Y₃RhGa₃Sn₂ intermetallic (#189); PBEsol; N(E) within ~0.2 eV of E_F 0.309 states/eV per atom; shear modulus (VRH average) 50.93 GPa; Hill Young's modulus E_H 126.4 GPa; C11 124.8 GPa; C12 51.15 GPa; C13 56.40 GPa
NaHF2 (Pnnm), Hg substituting for Na, 1 in 8; PBEsol; substitution energy E_sub 4.7 eV
Hf₄AlC₂Te(112̄0) slab (#187), 6.7 Å thick; PBEsol; N(E) within ~0.2 eV of E_F 0.605 states/eV per atom
chromium platinum phosphide CrPt₅P (#123), neutral Cr vacancy, 28-atom host supercell; N12; N(E) within ~0.4 eV of E_F 0.720 states/eV per atom; spin polarisation in the vicinity of the Fermi level 56.31 %; M_tot per cell 8.019 Bohr magnetons; maximum spin magnetic moment on a single atom 2.629 Bohr magnetons